crystal & case & theory & remark & ionization energy of occupied level 6, counted from the highest, degenerate levels grouped [eV] & ionization energy of occupied level 7, counted from the highest, degenerate levels grouped [eV] \\
\hline
gaseous PH2F & name: fluorophosphine & G0W0@ωB97X-D3(BJ)//ωB97X-D3(BJ) & not checked against measurements & 21.5 & 37.6 \\